DFT results

SrRbSbS$_4$ (space group P2$_1$/m) | r²SCAN+rVV10 | nearest neighbours (Sb–S) 2.32 Å | nearest neighbours (Sr–S) 3.04 Å | nearest neighbours (Rb–S) 3.32 Å
Al$_8$Fe$_4$Np (space group I4/mmm) | r2SCAN | mean Bader basin volume (Np) 20.8 Å³ | mean Bader basin volume (Fe) 18.9 Å³ | mean Bader basin volume (Al) 11.8 Å³
ordered SnAs$_{0.75}$P$_{0.25}$ (space group P4/mmm) | r2SCAN | volume 23 Å³ per atom
CsK2PuF6 (space group R3) | r2SCAN | distance to the next valence band of its spin 0.20 eV
PtNi$_2$F$_8$ (space group C2/m) | r²SCAN+U | hole mass (normal to the ab plane) 9.3 m_e | hole mass (along b) 10 m_e | hole mass (along a) 21 m_e
Cs4NaU3O12 (space group Im-3m) | r2SCAN | volume 18 Å³ per atom
Cd5(PO4)3Cl (space group P63/m) | r2SCAN | bulk modulus 100 GPa
Hf$_3$AsN (space group Cmcm) | r2SCAN | electrons per atom (filled shells, N 2p) 4.1 | band centre from the Fermi level (filled shells, N 2p) -5.50 eV
La8In2Al (space group C2/m) | r2SCAN | states at the Fermi level 0.95 per eV per atom
Rh4Sn3Sb (space group Pm) | r2SCAN | plasma frequency 4.42 eV | rms Fermi velocity 5.44 ×10⁵ m/s | resistivity times mean free path 15.0 ×10⁻¹⁶ Ω m² | lowest plasma frequency 2.75 eV | highest plasma frequency 5.61 eV | resistivity times mean free path along best axis 10.1 ×10⁻¹⁶ Ω m²
Ga$_2$Sc$_6$N (space group Fm$\bar{3}$m) | r2SCAN | site moments (Sc) 0.08 μB
MgZnPdF6 (space group P-31c) | r2SCAN | electrons per atom (filled shells, Zn 3d) 10 | band centre from the valence band top (filled shells, Zn 3d) -3.72 eV | electrons per atom (filled shells, Pd 4d) 8.3 | band centre from the valence band top (filled shells, Pd 4d) -1.27 eV | electrons per atom (filled shells, F 2p) 5.8 | band centre from the valence band top (filled shells, F 2p) -3.54 eV